DFT results

Formula & Space group & System & Method & Remark & Result \\
\hline
CH3C(C)NC(CH2)NC(CH2)CH2 on the (001) face of Al/Cu-terminated η2-CuAl in the b < c < a setting & - & - & optB88-vdW//rev-vdW-DF2 & the same calculation in rev-vdW-DF2 missed its lab check & E_f [CH4(g)/NH3(g)/H2(g) reference] 8.31 eV \\
short-circuited SrVO3(001)/wurtzite GaN(0001)/SrVO3(001) capacitor with VO2-terminated electrodes & - & 8 cation layers in the film, cubic perovskite-type SrVO3 strained to the film's in-plane lattice, sharp-interface monodomain model & r2SCAN+rVV10 & not checked against measurements & min. principal electrode strain for lattice matching to the film (tensile > 0) -1.8 %; algebraically larger principal strain of the electrode made commensurate with the film (compression negative) 2.0 % \\
a parallel bilayer of CdI2-type ZnBr2 on SnS2 in AbC AbC stacking & - & sites lettered from the bottom, anions in capitals, strained to a common lattice & HSE06 on r2SCAN+rVV10 geometries & not checked against measurements & calculated Eg 2.49 eV \\
monoclinic Ga2O3 & - & vacancy–C defect pair (VO–CO), at O sites with 3 Ga neighbors (average 1.91 Å) and 4 Ga neighbors (average 2.01 Å), spin moment 1 μB in the +1 charge state and 0 μB in the 0 charge state, with the 0 charge state in a metastable structure & r2SCAN + one-dimensional multiphonon theory with HSE06 coupling & one charge is never the lowest (negative U); a lower electronic state was found; the host also self-traps holes; from an extrapolated curve; such values missed their lab check badly, and real capture can be far faster & hole capture cross-section σp at room temperature via direct multiphonon emission, defect charge q = 0 before capture 1.2e-19 cm² \\
clean In0.5Ga0.5As(110) & - & surface As atom (bonded to H, 2 Ga and In; 0.6 Å below the adsorbate-free surface's top heavy atom) beside reacted HCl (split into Cl (on In) and H (on As)), adsorbate coverage of 0.69 per nm² & PBEsol ΔSCF on r2SCAN+rVV10 geometries & its lab check passed, but had no case like this; the alloy is an ordered stand-in; its calibration, in a metal, may not carry over; other products may be lower & binding energy Eb of the arsenic 3d5/2 level with respect to the vacuum level of the surface without adsorbates (calibrated to one measured line) 46.21 eV \\
amorphous In-Ga-Zn oxide (In:Ga:Zn = 3:1:1) & - & O atom (bonded to 3 In and 1 Ga; 3.02 Å from the defect) at interstitial H (charge -1; as a hydroxyl; nearest metals Ga at 2.5 Å, In at 2.7 Å, Ga at 2.7 Å, In at 2.9 Å and Ga at 3.1 Å) & r²SCAN & such values missed their lab check; a learned potential made the glass; it may ionize in a larger cell; metals trap two of the electrons, and in HSE06 such forms are almost never as stable as charge +1; includes a lasting rearrangement of the glass & C_Q(¹⁷O) 2.61 MHz; quadrupolar asymmetry parameter ηQ 0.69 \\
wurtzite ZnO & - & vacancy–Cu defect pair (VZn–CuZn), net spin moment: 2 μB for charge -1, 1 μB for charge -2, metastable defect configuration for charge -1 & HSE06 & such values missed their lab check & E(q = -1, Req of q = -2) − E(q = -1, Req of q = -1) 0.56 eV; Huang–Rhys factor on the q = -1 potential energy surface, starting from the q = -2 structure 16; energy of the effective phonon mode at charge -1, 1D configuration coordinate for the -1/-2 transition 26 meV; E(q = -2, Req of q = -1) − E(q = -2, Req of q = -2) 0.71 eV; Huang–Rhys factor on the q = -2 potential energy surface, starting from the q = -1 structure 21; energy of the effective phonon mode at charge -2, 1D configuration coordinate for the -1/-2 transition 28 meV \\
β-Si3N4(0001) with 6.0 NH2/nm² and 6.0 NH/nm² & - & band of the N-H stretch of hydrogen-bonded NH bonded to two Si (one mode per cell) at the reacting site after the step N-H* + Si(nPr)(OMe)3 → N-Si(nPr)(OMe)2* + MeOH, A_cell = 1.5 nm² & rev-vdW-DF2 & not checked against measurements; the product may have lower forms & integrated IR absorption intensity per cell, polarised along the surface normal 54 km/mol \\
wurtzite GaN & P63mc & vacancy–S defect pair (VGa–SN), charge 0, spin 1, about C1 symmetry, nucleus: Ga with 4 N at 1.93 to 1.95 Å, 1.93 Å from the atom with the most spin & r2SCAN on HSE06 geometries & the isotropic part lacks core polarization; in a test radical the isotropic part was over 25% off the all-electron value & isotropic hyperfine parameter a(⁶⁹Ga) -54.1 MHz; ⁶⁹Ga anisotropic hyperfine parameter b (A∥ = a + 2b) 0.62 MHz \\
clean Cu(111) & - & Br atom (in BrGa; bonded to Ga) of reacted GaBr3 (split into BrGa (on Cu) and 2 × Br (on Cu)), adsorbate coverage of 1.14 per nm² & PBEsol ΔSCF on r2SCAN+rVV10 geometries & not checked against measurements; other products may be lower; a charge-transfer final state, so the main line may lie higher & ΔBE(Br 3d5/2) vs. Br bonded to Ga in GaBr3(g) (adsorbate-free surface work function Φ added) -2.52 eV \\
FE Hf0.5Zr0.5O2(001) (Pca2_1) between (001)-oriented nickel plates with no voltage across them & - & single-domain ordered-alloy film of 4 cation layers, abrupt interfaces, fcc-Ni coherently strained to the film, cubic fluorite as the polarization reference & r2SCAN+rVV10 & not checked against measurements; rough, as the film has no bulk-like middle & Pz(film center)/Pz(bulk) 119 % \\
Si-Si cleavage by HF2⁻(aq) in silicon modeled as the SiH3-SiH3 cluster & - & direct mechanism with no adduct intermediate, 6 additional explicit waters, etchant concentration 1 mol/L & r2SCAN-D4/SMD//B3LYP-D4 & this method missed its lab check; the change with temperature is unreliable & log₁₀(k_TST/s⁻¹) per bond (80 °C, [etchant] = 1 M) -3.1 \\